Calculated properties

rev-vdW-DF2//r2SCAN+rVV10 gives BuNH2 adsorbed on amorphous SiO2 with 4.1 Si-CH3 per nm² (associative (non-dissociative) adsorption at 0.69 nm⁻²) (remark: not checked against measurements; one small patch, and a learned potential made the glass) an adsorption energy, negative when adsorption is favourable of -0.58 eV.